crystal, space group, case, method, remark, result
quartz (SiO2), "P3221, No. 154", "Mg replacing Si next to N replacing O, in its lowest form at each charge", hybrid DFT (HSE06), depends on the cell's size; its two charges lie on unlike sites or axes; not checked against measurements, pressure coefficient of ε(+1/0) − EV -7 meV/GPa; pressure coefficient of EC − ε(+1/0) 112 meV/GPa
non-crystalline GeO2, -, "one NH3 molecule, at one cell's bottleneck, in a ring of 11 Ge and 11 O atoms, centred 1.67 Å from the nearest atom of the undisturbed glass, closest contact H to O 2.16 Å", r2SCAN+rVV10, a learned potential made the glass; a lower path may be missing, "hop length d over the migration barrier 1.7 Å; largest shift in position of a glass atom from before to after the hop 0.9 Å; barrier height of that single hop above the higher of its two minima, at coarser numerical settings 0.40 eV; energy barrier for that single jump from its lower-energy side at coarser settings 0.59 eV"
CH2CH2OH adsorbed at Ir(111) with 2.5 nm⁻² of pre-adsorbed Me-amd, -, "1.61 nm² cell, Me-amd: N,N'-dimethylacetamidinate", RPBE//rev-vdW-DF2, the same calculation in rev-vdW-DF2 missed its lab check on clean surfaces; the clean surface's cell may differ in width, shift in adsorption energy vs. the clean surface (positive if weaker) 0.84 eV
Zn on Si's site near the interface of amorphous SiO2 on amorphous InGaZnO4 (model 2), -, "0.9 Å into the amorphous SiO2 from interface 2, at a site bonded to 4 O, Fermi level at the VBM of amorphous InGaZnO4, against hcp Zn and Si", HISS, one site in one model; includes a wider rearrangement of the stack; not converged with the cell's size; a hybrid's energy for a metal is a doubtful reference; not checked against measurements, defect formation energy in charge state -2 10.94 eV
a-GaZnO (Ga:Zn = 1:1), -, "O atom (bonded to 1 Ga and 2 Zn at 1.84 to 1.96 Å) (the higher in coupling of 2 such), defect-free, quenched sample 5", LAK on r2SCAN geometries, such values missed their lab check; a learned potential made the glass, ¹⁷O QCC (C_Q) 5.49 MHz
otherwise clean GaSb(110), -, "reaction SiH3* → SiH2* + H* (decomposition of an adsorbed fragment; the group's H moves to a surface Ga atom that is two bonds from its site, and its Si atom bonds to a surface Sb atom that is bonded to its site) at two bonded surface atoms (Ga-SiH3 and Sb-H), 1.58 nm² cell", transition-state theory on rev-vdW-DF2//r2SCAN+rVV10, r2SCAN+rVV10 missed its lab check on barriers, log10 of the rate constant in s⁻¹ at 400 °C 2.7; log10 of the rate constant in s⁻¹ at 550 °C 4.4; log10 of the rate constant in s⁻¹ at 700 °C 5.6
pristine Co(0001), -, "Si atom (in Cl3Si; bonded to 3 Cl, and to 3 Co of the surface) of the adsorbed product of the step SiCl4 → SiCl3* + Cl*, coverage 1.19 per nm²", PBEsol ΔSCF on r2SCAN+rVV10 geometries, not checked against measurements; the product may have lower forms, Si 2p3/2 BE shift from Si with 4 bonded Cl neighbors in SiCl4 vapor (WF of the adsorbate-free surface added) -3.58 eV
CH3OH* → CH3* + OH* on N(CH3)2/Mo(110) (N(CH3)2 precoverage = 4.5 nm⁻²), -, 1.12 nm² cell, rev-vdW-DF2, "not checked against measurements; the layer rearranges into a higher form than its reference, and a lower one may exist", reaction energy with each species adsorbed separately -1.61 eV
β-Si3N4 (0001) slab with 6.0 surface NH2 and 6.0 surface NH per square nanometer, -, "etch step (*N)2(*NH)SiF + HF(g) + HF(g) → (*N)(*NH)SiF2 + *NH + HF(g) (HF breaking the Si-N back bond (to *N), with a second HF as the proton's relay), 1.50 nm² cell", rev-vdW-DF2//r2SCAN+rVV10, not checked against measurements, "reaction energy at infinite separation of both reactants and products 0.24 eV; most favorable ΔEr among the sites examined, with reactants and products both at infinite separation -0.18 eV; energy change from the separated reactants to the products as adsorbed, desorption not included -0.07 eV"
wurtzite (B4) ZnO with a bare (10-10) surface, -, "surface Zn atom (bonded to 3 O, and to F of the adsorbate; 1.0 Å below the adsorbate-free surface's top heavy atom; Zn-O 1.86 to 1.96 Å, Zn-adsorbate F 2.01 Å; one of 3 alike) beside the adsorbed product of the step WF5* → WF4* + F* (earlier: WF6 dissociates at its bond to F), coverage 0.75 per nm²", PBEsol ΔSCF on r2SCAN+rVV10 geometries, "its lab check passed, but had no case like this; its calibration, in a metal, may not carry over; the product may have lower forms", "Zn 2p3/2 BE (vs. E_vac of the adsorbate-free surface, one-point calibration to experiment) 1026.19 eV"
"CF2C(O)CHC(CF)O* → CC(O)CHC(CF2)O* + F* on η2-CuAl(001) (Al/Cu-terminated, axis convention b < c < a)", -, -, harmonic transition-state theory on optB88-vdW//rev-vdW-DF2, the same calculation in rev-vdW-DF2 missed its lab check on barriers, "log10 of the forward rate constant in s⁻¹ at 200 °C 8.6; log10 of the forward rate constant in s⁻¹ at 300 °C 9.4; log10 of the forward rate constant in s⁻¹ at 400 °C 10.0; log₁₀(k_−1/s⁻¹), reverse step, per site with θ = 1 for each reacting adsorbate, T = 300 °C -12.7"
a-InZnO (In:Zn = 1:3), -, "O atom (bonded to 1 In and 3 Zn; 3.44 Å from the defect) at interstitial H (charge -1; as a hydroxyl; nearest metals Zn at 2.3 Å, Zn at 2.5 Å, Zn at 2.7 Å, In at 2.7 Å and In at 2.7 Å)", DFT (r2SCAN), "not checked against measurements; a learned potential made the glass; it may ionize in a larger cell; metals trap two of the electrons, and in HSE06 such forms are almost never as stable as charge +1; without the cell's charged background, about 0.2 eV higher per unit of positive charge; with the core hole its sign may differ", initial-state oxygen 1s core-electron binding energy minus its mean value in the film without defects -0.40 eV; initial-state chemical shift of the O 1s XPS binding energy from the same atom's defect-free value -0.14 eV
amorphous In-Ga-Zn oxide (In:Ga:Zn = 2:3:1), -, "Ga atom (neighbours O at 1.83, 1.84 and 1.85 Å; H at 1.62 Å; nearest metal Ga at 3.19 Å; 1.62 Å from the defect) at an O vacancy holding one H (charge +1; as H on metal; the missing O was bonded to 2 In and 2 Ga; nearest metals Ga at 1.9 Å, In at 2.3 Å, Ga at 2.5 Å, In at 2.8 Å and Ga at 3.6 Å)", HSE06 ΔSCF on r2SCAN geometries, "not checked against measurements; a learned potential made the glass; without the cell's charged background, about 0.2 eV higher per unit of positive charge", Ga 2p core-level binding energy shift relative to the Ga average in the defect-free film -0.23 eV
amorphous Al2O3 capped with amorphous ZrO2, -, O atom (bonded to 4 Zr at 2.07 to 2.78 Å; 3.1 Å from the defect's centre; 5.9 Å into the amorphous ZrO2 from the other interface) at an O vacancy (charge +2; 5.7 Å into the amorphous ZrO2 from the interface) in a stack, HSE06 ΔSCF, atoms' shifts narrowly missed their lab check; one small model of the interface; includes a wider rearrangement of the stack, O 1s binding energy shift with respect to the same atom without the defect 0.78 eV
Si–O scission in SiF3-OH by H2PO4⁻(aq), -, "3 further explicit waters, etchant at 1 mol/L, associative path", ωB97M-V/C-PCM//B3LYP-D4, this method missed its lab check; the change with temperature is unreliable, log10(k_Eyring/s⁻¹) per bond at 80 °C with 1 mol/L etchant 6.7; log10(k_Eyring/s⁻¹) per bond at 160 °C with 1 mol/L etchant 7.9
β-Ga2O3:Se (C2/m) with [Se] = 1.6×10²¹ cm⁻³ (4.17% of the Ga sites), -, "periodic array of neutral dopants, site beside 4 O, at the undoped r2SCAN lattice, site symmetry m", DFT (r2SCAN), "not checked against measurements; another form is close in energy, and other methods may prefer it", mean NN distance dNN of Se 2.044 Å; smallest first-neighbour distance around selenium 1.838 Å; d_max(Se–NN) 2.463 Å; displacement Δr of Se relative to the host lattice site 0.40 Å; total magnetization per dopant atom 1 Bohr magnetons; mean nearest-neighbour distance at the substitution site in the pristine host 1.847 Å
fluorine-terminated m-HfO2(-111) with a F surface density of 18.3 nm⁻², -, "etch step *HfF4 + *O + HF(g) + HF(g) → *HfF4-F + *O-H + HF(g) (HF splitting its H-F bond over HfF4 and O, with a second HF as the proton's relay), at a site where one Hf atom starts bonded to O at 1.96, O at 1.98, O at 2.22, F at 2.01, F at 2.05, F at 2.14, F at 2.34 Å, 1.31 nm² cell", r2SCAN+rVV10, "the surface is metastable, as it has a lower form", "zero-point energy correction to the activation barrier, relative to the adsorbed state -0.07 eV; ZPE correction to ETS (referenced to separated reactants) 0.09 eV; ZPVE correction to the pre-reaction co-adsorption energy of both molecules 0.16 eV; zero-point energy correction to the reaction energy, from separated reactants to separated products 0.11 eV"
B at the coincidence interface of Ir(111) with TiN(001), -, "one solute atom per 1.02 nm², matched at 16:11 surface cells, rotated by 4.3°, TiN strained by 3.6% and 0.3%", DFT (r2SCAN), "this method missed its lab check; an idealized interface, with no sites tried inside the TiN", "ΔW_sep per solute atom (Rice-Wang), solute on the TiN fracture surface, negative for embrittlement 3.12 eV; change in ideal work of separation per unit area on solute segregation, solute remaining on the TiN surface 0.49 J/m2"
interstitial H near the interfaces of HfO2 over SiO2 on Si(110), -, "6.5 Å into the Si from interface 1, the upper (110) face of Si against SiO2, bonded to 2 Si at charge +1, bonded to 1 Si at charge -1", TASK, one site in one model; the same calculation in HSE06 missed its lab check, effective U for charge state 0 -0.27 eV
thulium-doped tetragonal Hf0.5Zr0.5O2 (space group P42/nmc) with Tm on 12.5% of its cation sites and compensating vacancies on 3.12% of its O sites, -, "stress-free, one quasi-random Hf14Zr14Tm4O62 cell", r2SCAN+rVV10, -, effective number of nearest neighbors of Tm 7.7; mean bond length around Tm 2.305 Å; effective number of nearest neighbors of Hf 6.9; mean bond length around Hf 2.145 Å; effective number of nearest neighbors of Zr 6.8; mean bond length around Zr 2.155 Å
a-InGaO (In:Ga = 1:2), -, "O atom (bonded to 2 In and 2 Ga; to 2 In and 1 Ga without the defect; 3.20 Å from the defect) at an O vacancy (charge 0; the missing O was bonded to 2 In and 1 Ga; nearest metals Ga at 1.6 Å, In at 1.7 Å, In at 2.7 Å, In at 2.9 Å and Ga at 3.4 Å)", DFT (r2SCAN), not checked against measurements; a learned potential made the glass; with the core hole its sign may differ, initial-state oxygen 1s core-electron binding energy minus its mean value in the film without defects 0.02 eV; initial-state chemical shift of the O 1s XPS binding energy from the same atom's defect-free value 0.17 eV
protonolysis reaction Sn(CH3)3F(g) + HF(g) → Sn(CH3)2F2(g) + CH4(g), -, -, CCSD(T)//ωB97X-D3(BJ), "the same calculation in ωB97M-V missed its lab check on activation energies; its basis overbinds saddles with such heavy atoms, so the barrier is probably too low", "ΔH‡ (298 K, singlet path, vs. separated reactants) 79.1 kJ mol⁻¹"
anatase TiO2(001) hydroxylated to 4.7 terminal OH groups/nm², -, "Ti atom (in C12H30N3Ti; bonded to 3 N, and to O of the surface) of the adsorbed product of the step O-H* + Ti(NEt2)4 → O-Ti(NEt2)3* + HNEt2, coverage 0.78 per nm²", r2SCAN on r2SCAN+rVV10 geometries, the real surface's full reconstruction is left out; the product may have lower forms, Bader charge on Ti in the ground state 2.03 e; Bader charge of Ti with the core hole (hole charge included) 1.77 e; change in adsorbate Bader electron population from the ground state to the core-hole state (overestimates electron transfer) 0.18
4H-SiC, -, "Cl replacing C next to a C self-interstitial, on the hexagonal site of C, net spin 1 μB at charge 0 and 0 μB at charge -1", DFT (r2SCAN), it has rearranged away from the named sites; such energies were too low in their lab check, "Franck-Condon photoionization energy for electron release from charge -1 0.56 eV; vertical luminescence energy for valence-band hole capture, initial defect charge -1 2.05 eV"